Calculated properties

formula	symmetry	system	measured	method	result
Ru3Sn7	Im-3m	-	-	r2SCAN meta-GGA	net spin moment 0.00 μB per atom
RbCs₆S	C2/c, no. 15	-	-	anisotropic Eliashberg theory in r²SCAN	Tc (anisotropic Eliashberg, r2SCAN) 0.0 K
V6O11	P-1	-	formation enthalpy = -2.4977 eV/atom (298 K)	r²SCAN+U	E_f -2.49 eV/atom
Ni₈Sc₃Ca (011̄2) surface	R3m, no. 160	no spin	-	r2SCAN meta-GGA	γ_surf 1.89 J m⁻²
BeLiAs (001) surface	P4/nmm, no. 129	-	-	r²SCAN+rVV10	ionisation energy 3.27 eV
Ga₃Pd₄Na₂	Cmce, no. 64	-	-	phonons alone in r²SCAN, at 300 K	electron MFP at 300 K from r²SCAN 8.8 nm
VPaO₅	C2/c, no. 15	-	-	HSE06 hybrid DFT	theoretical Eg (direct) 4.44 eV
pyrochlore Y2Ge2O7	Fd-3m	temperature: 300, grain: 20, mass of: O, mass: 69.5	-	Boltzmann equation in the hybrid HSE06, with O's mass set to 69.5	proportion of lattice thermal conductivity due to interband phonon tunnelling at 300 K (Boltzmann transport, HSE06, modified mass for one element) 16.31 %; relative contribution of four-phonon processes to the scattering of heat-carrying modes at 300 K, from the HSE06 Boltzmann transport equation with the atomic mass of one element modified 8.4 %; Λ50% of κL accumulation (300 K, BTE, HSE06, one element's mass changed) 15.0 nm; κL along a at 300 K (HSE06 BTE, one element's mass changed) 5.34 W/m·K; HSE06 phonon thermal conductivity in the b direction at 300 K from Boltzmann transport theory with one element's mass artificially altered 5.34 W/m·K; κ_lat,c (300 K, BTE, HSE06, mass substitution on one element) 5.34 W/m·K